- tetragonal Zr2IrNi3Si4 (space group P-4m2, #115), Ta-on-Zr substitution (Ta_Zr), 1/8 substitution: r2SCAN+SOC density of states within about 0.4 eV of the Fermi level 0.352 states/eV per atom
- tetragonal Ti3WIr2 (space group P4/mmm, #123): r2SCAN+rVV10 volume 15 Å³ per atom
- tetragonal BaAu2InSn (space group I-4m2, #119), (100) facet, 4.6 Å thick layer: TM (remark: doubtful) density of states within about 0.2 eV of the Fermi level 0.614 states/eV per atom
- monoclinic YNiF5 (space group C2/c, #15): DFT-PBEsol (remark: not the ground state) shear modulus (Hill average) 37.51 GPa, Young's modulus (Hill average) 100.1 GPa, largest spin moment on one atom 1.690 μB, Poisson's ratio (Hill average) 0.334, longitudinal speed of sound in a polycrystal 6.063 km/s, transverse speed of sound in a polycrystal 3.027 km/s